Ca3Zn3Te2O12 garnet
functional: r2SCAN meta-GGA
calculated Eg^dir (with SOC): 3.03 eV

Sr3Al2TiO9 (P-3m1)
functional: r2SCAN meta-GGA
volume dependence of the magnetic moment, ∂ln m/∂ln V: 0.39
bulk modulus of elasticity: 173 GPa

Fe4 Ir5 Ru1 (#123)
functional: r2SCAN meta-GGA
unsigned on-site spin magnetic moment (Fe, w/ SOC): 3.11 μB

O8 Pt3 Te1 (#186)
functional: r2SCAN meta-GGA
Pt–O nearest-neighbor distance: 2.01 Å
Te–O nearest-neighbor distance: 2.14 Å

In2 Mg1 Pt1 (#63)
functional: r2SCAN meta-GGA
N_5d(EF) of Pt in states/(eV·Pt atom): 0.16
N_5s(EF) of In in states/(eV·In atom): 0.068
N_5p(EF) of In in states/(eV·In atom): 0.42

Sc5 Te6 (#164)
functional: r2SCAN+rVV10
formation enthalpy: -1.44 eV per atom

Fe2 Mg3 O5 (#2)
functional: HSE06 hybrid DFT
calculated smallest direct band-gap energy Eg,dir: 3.04 eV

Ni2 Sc5 Te1 (#140)
functional: r2SCAN meta-GGA
formation enthalpy: -0.59 eV per atom